{"compound": "SiC", "space_group": "F-43m", "system": "N on Si's site at the C core of the 90° Shockley partial, Burgers vector 1/6⟨112⟩, line along ⟨110⟩, glide plane (111), core structure: glide set, with the double-period reconstruction, one defect per 12.3 Å of line", "method": "r2SCAN meta-GGA", "d_NN(N), bulk, q = +1 [Å]": 1.68, "Löwdin charge of N in the bulk, charge state +1 [e]": 0.04}
{"compound": "Si", "space_group": "Fd-3m", "system": "N on Si's site at the perfect 60° dislocation, Burgers vector 1/2⟨110⟩, line along ⟨110⟩, glide plane (111), core structure: glide set, with a 5/7 ring and its core atoms paired along the line, one defect per 15.4 Å of line", "method": "r2SCAN meta-GGA", "nearest-neighbor distance of N at the dislocation core, charge state 0 [Å]": 1.77, "Löwdin charge on N at the dislocation core in charge state 0 [e]": -0.90, "Hirshfeld magnetic moment of N at the dislocation core in charge state 0 [μ_B]": 0.04, "distance from the dislocation core center to the most stable site, q = 0 [Å]": 3.8, "percentage excess in Voronoi volume, in the pristine core, at its preferred site in charge state 0 [%]": -8.1}